| Formula | Space group | System | Functional | Lowest optical phonon frequency at Γ (imaginary shown as negative) [cm^-1] |
|---|---|---|---|---|
| La2Ge2Se | R-3m | +0.75% shear strain between [0001] and [11-20] | PBEsol | 93.59 |